Computed values

[PBEsol ΔSCF on r²SCAN+rVV10 geometries] p(2×2)-O/Ir(111) (0.25 ML, fcc hollow), C atom (bonded to 2 O and C) of intact adsorbed EtCOOH, coverage 0.98 per nm² (remark: not checked against measurements; at best metastable, as a reacted form is lower): C 1s CLS (reference: C bonded to 2 O and C in gas-phase C2H5CO2H, work function φ of the adsorbate-free surface added) = -1.59 eV
[RPBE on r²SCAN geometries] Ti3SiC2 in P6_3/mmc, hexagonal, vacancy-mediated migration of Zr, on Si's site, paired with a vacancy of Si (remark: the same calculation in r2SCAN missed its lab check; diffusion in real samples may be far faster): activation energy for diffusion including the vacancy formation energy relative to bulk silicon = 3.00 eV
[TASK] an O vacancy near the interface of amorphous Y2O3 on amorphous SiO2, 4.3 Å into the amorphous Y2O3 from interface 1, at a site bonded to 3 Y (remark: one site in one model; a lower structure may be missing; the same calculation in HSE06 missed its lab check): effective electron correlation energy, U_eff, of the defect in charge state +1 = 0.79 eV
[HSE06 on r²SCAN geometries] amorphous In-Zn-O with In:Zn = 2:1, In atom (bonded to 6 O; 3.89 Å from the defect) at an O vacancy holding one H (charge +1; as H on metal; the missing O was bonded to 2 In and 2 Zn; nearest metals Zn at 2.2 Å, Zn at 2.3 Å, In at 2.3 Å, In at 2.6 Å and In at 3.0 Å) (remark: such values missed their lab check, which had only other elements; a learned potential made the glass): nuclear quadrupole interaction constant C_Q(¹¹⁵In) = 172 MHz
[HSE06 on r²SCAN geometries] amorphous In-Ga-Zn oxide (In:Ga:Zn = 4:1:1), In atom (bonded to 5 O; 3.15 Å from the defect) at an O vacancy (charge +2; the missing O was bonded to 4 In; nearest metals In at 2.0 Å, In at 2.3 Å, In at 2.5 Å, In at 2.6 Å and In at 3.1 Å) (remark: such values missed their lab check, which had only other elements; a learned potential made the glass; includes a lasting rearrangement of the glass): nuclear quadrupole interaction constant C_Q(¹¹⁵In) = 367 MHz
[rev-vdW-DF2] otherwise H-terminated Si(110), band of the Si-H stretch of SiH bonded to three Si (2 modes per cell) beside the reacting site before the step BH3(g) → BH2* + H* (at two bonded surface atoms (bare Si and bare Si)), 1.3 nm² cell: harmonic freq. (intensity-weighted avg.) = 2058 cm⁻¹
[r²SCAN+rVV10] pristine Al(111) slab, band of the symmetric C-H stretch of CH3 bonded to C (2 modes per cell) at the reacting site after the step Ru(dmbd)(CO)3 → Ru(dmbd)(CO)2* + CO* (dmbd = 2,3-dimethylbutadiene), 1.1 nm² cell (remark: such values missed their lab check in r2SCAN+rVV10; the product may have lower forms): position of the band's lowest-lying mode in the harmonic approximation = 2994 cm⁻¹, harmonic frequency ω of the band's highest-frequency mode = 3010 cm⁻¹
[ωB97M-V//r²SCAN+rVV10] α-AlF3(01-12) with one extra AlF3 formula unit, reaction Al(OH)3* → Al(OH)3(g) at the added Al atom (originally bonded to 5 F), 1.92 nm² cell (remark: not checked against measurements; a state is an ion pair, not a neutral adsorbed molecule): energy change on desorption of the etch product = 4.49 eV
[rev-vdW-DF2] H elimination from adsorbed CH3CH2CH3 to adsorbed CH3CH2CH2 on Si-terminated ZrSi2(021) (lattice axes c < a < b) (remark: not checked against measurements): reaction energy with each species adsorbed separately = -0.76 eV
[rev-vdW-DF2] hydroxylated α-Al2O3(0001), with 15.3 bridging OH per nm², band of the bend of OH bonded to two Al (the 3rd highest in wavenumber of 3 such; 4 modes per cell) at the reacting site after the step O-H* + O-MoF5* → (O)2MoF4* + HF (earlier: MoF6 binds at O-H and loses F as HF), 1.4 nm² cell (remark: not checked against measurements; the product may have lower forms): out-of-plane IR intensity per cell = 110 km/mol
[TASK] oxygen interstitial close to the amorphous HfO2/amorphous In2O3 interface, 6.8 Å into the amorphous In2O3 from interface 1, bonded to 1 In + 2 O at charge +2, bonded to 4 In at charge -2 (remark: one site in one model; a metastable level in HSE06; the glass itself may hold the carrier; the defect moves or rebonds away from this site; its depth differs with its charge; the same calculation in HSE06 missed its lab check): ε(+2/+1) − E_VBM, a-In2O3 = 0.94 eV
[r2SCAN] amorphous In-Ga-Zn-O (In:Ga:Zn = 5:1:6), Zn atom (neighbours O at 1.97, 2.01 and 2.01 Å; H at 1.66 Å; nearest metal Zn at 2.85 Å; 1.66 Å from the defect) at an O vacancy holding two H (charge 0; as two H on metals; the missing O was bonded to 4 Zn; nearest metals Zn at 1.9 Å, Zn at 1.9 Å, Zn at 1.9 Å, Zn at 2.2 Å and Ga at 3.5 Å) (remark: not checked against measurements; a learned potential made the glass; with the core hole its sign may differ): initial-state Zn 1s core-level shift (CLS) from the mean Zn binding energy in the defect-free film = 0.75 eV, initial-state Zn 1s core-level shift (CLS) from the same atom's binding energy in the pristine structure = -0.15 eV
[r2SCAN] amorphous In-Ga-Zn oxide (In:Ga:Zn = 3:2:1), Ga atom (bonded to 4 O; 3.35 Å from the defect) at an O vacancy (charge 0; the missing O was bonded to 2 In and 1 Ga; nearest metals In at 1.7 Å, In at 1.9 Å, Ga at 2.6 Å, Ga at 3.1 Å and Ga at 3.4 Å) (remark: not checked against measurements; a learned potential made the glass; with the core hole its sign may differ): initial-state Ga 1s core-level shift (CLS) from the mean Ga binding energy in the defect-free film = -0.12 eV, initial-state Ga 1s core-level shift (CLS) from the same atom's binding energy in the pristine structure = -0.03 eV
[r²SCAN+rVV10] NH2/NH-terminated β-Si3N4(0001) (6.0 and 6.0 nm⁻², respectively), reaction N-H* + Cu(hfac)(vtms) → N-Cu(vtms)* + Hhfac (first ligand exchange; vtms = vinyltrimethylsilane), 1.50 nm² cell: highest occupied level of the slab relative to the vacuum level before the reaction = -4.24 eV, position of the initial slab's lowest empty electronic state relative to E_vac = -0.54 eV, highest occupied level of the slab relative to the vacuum level after the reaction and removal of any gaseous product = -4.11 eV, E_LUMO − E_vac of the slab after reaction, with any gaseous byproduct removed = -1.90 eV
[HSE06-D3(BJ)//r²SCAN+rVV10] otherwise H-covered Ge(001)-2×1, reaction SiH2CH3* + H* → SiH2* + CH4(g) (elimination from an adsorbed fragment; the group's CH3 leaves with the other site's H) at neighbouring atoms of two dimers in one row (Ge-SiH2CH3 and Ge-H), 2.56 nm² cell (remark: not checked against measurements; a lower path may exist; a spin crossing wasn't calculated; a state with two lone dangling bonds may have a lower, spin-polarized form; other bonds change too; the path's product lies well above the lowest): activation energy of the reverse reaction starting from the adsorbed products = 1.13 eV
[r²SCAN+rVV10] (100)-oriented NiO with a clean surface, etch step SOCl2(g) → Cl (on 1 Ni) + SOCl (on 2 Ni and 1 O), with the surface's Ni-O parted (SOCl2 breaking its S-Cl bond), 1.38 nm² cell (remark: no Hubbard U; the saddle covers only a later part of the step; the saddle may be that of another motion): transition-state Bader charge of the reacting Ni atom = 1.22 e, transition-state Bader charge of the reacting O atom = -1.34 e, transition-state Bader charge of the reacting S atom = 2.20 e, transition-state Bader charge of the reacting Cl atom = -0.67 e
[harmonic transition-state theory on optB88-vdW//rev-vdW-DF2] the reaction Al(CH3)I* → Al(CH3)* + I* on Al-terminated D023-ZrAl3(110) (remark: the same calculation in rev-vdW-DF2 missed its lab check on barriers; no saddle was found on the path): base-10 logarithm of the per-site reverse rate constant in s⁻¹ at 300 °C and unit coverages = 11.3
[HSE06 ΔSCF] all-amorphous Hf0.5Zr0.5O2-on-SiO2 stack, Zr atom (bonded to 5 O at 1.88 to 2.31 Å; 4.2 Å from the defect's centre; 2.0 Å into the amorphous Hf0.5Zr0.5O2 from the interface) at an O vacancy (charge +2; 5.6 Å into the amorphous Hf0.5Zr0.5O2 from the interface) in a stack (remark: atoms' shifts narrowly missed their lab check; one small model of the interface; includes a wider rearrangement of the stack): Zr 3d XPS peak shift toward higher binding energy from the average position inside the amorphous Hf0.5Zr0.5O2 before the defect is introduced = 0.14 eV
[PW6B95-D3(BJ) on a saddle from the learned potential OrbMol-v2] the gas-phase abstraction Al(CH3)3 + F → Al(CH2)(CH3)2 + HF (remark: not checked against measurements; DFT didn't confirm this saddle): TS electronic energy relative to isolated reactants (doublet surface) = -179.0 kJ mol⁻¹
[r2SCAN] Ta2C in P-3m1, trigonal, Cl_i diffusion, at rest Cl takes a site of C and pushes that atom out, at the highest saddle for diffusion in three dimensions, Cl next to 6 Ta and 1 C, host C displaced off the lattice sites: lowest of the three local vibrational mode energies of Cl (host atoms fixed) = 40 meV, Cl LVM energy (middle of 3 modes, fixed host) = 48 meV, highest Cl vibrational frequency ħω in the rigid-lattice approximation = 49 meV
[r²SCAN+rVV10] short-circuited Ru/wz-AlN/Ru heterostructure with all layers (0001)-oriented, 8 cation planes thick, hcp Ru strained to fit the film, abrupt single-domain model, with 1 N added for each outermost cation at its top interface, polarized away from the top interface, at the interface that the polarization points away from (remark: not checked against measurements): areal density of N-N bonds = 8.0 per nm², shortest length of N-N bonds = 1.42 Å, mean length of N-N bonds = 1.42 Å
[HSE06] a regular Hf atom (as a self-trapping site) near the interface of HfO2/SiO2 on Si(001) (model 2), 0.5 Å into the amorphous SiO2 from interface 2, the first interface of SiO2 with HfO2, at a site bonded to 5 O, Fermi level at the VBM of Si (remark: one site in one model; not checked against measurements): charge-state 0 formation energy measured from the as-built neutral site = 0.00 eV
[binary-encounter-Bethe (BEB) theory on Hartree-Fock orbitals with an ωB97M-V threshold] gaseous S(OiPr)2, name: diisopropoxosulfur (remark: not checked against measurements): total electron-impact ionization cross section at 70 eV = 21.4 Å², total electron-impact ionization cross section at 100 eV = 21.2 Å², total electron-impact ionization cross section at 200 eV = 17.1 Å², total electron-impact ionization cross section at 500 eV = 10.2 Å², total electron-impact ionization cross section at 1000 eV = 6.19 Å²
[r²SCAN-D4/SMD//B3LYP-D4] combined attack by H3PO4(aq) and H3O⁺(aq) on the SiON model cluster Si(OSiH3)(NH2)2-NHSiH3 with rupture of the Si–N bond, 3 further explicit waters, etchant at 1 mol/L, its parts already together, associative path (remark: this method missed its lab check): ΔG(INT3, adduct) vs. separated reactants at 25 °C = -64.7 kJ mol⁻¹, ΔG(TS4) vs. separated reactants (Si–O cleavage, 25 °C) = -39.1 kJ mol⁻¹, Gibbs free energy of the fourth intermediate (adduct) relative to the separated reactants at 25 °C = -68.8 kJ mol⁻¹, ΔG‡ of TS5 measured from the separated reactants (H-transfer step, 25 °C) = -71.4 kJ mol⁻¹, ΔG of the fifth intermediate (adduct) vs. separated reactants at 25 °C = -67.2 kJ mol⁻¹, Gibbs energy of the sixth transition state relative to the separated reactants (Si-O forms, 25 °C) = -38.4 kJ/mol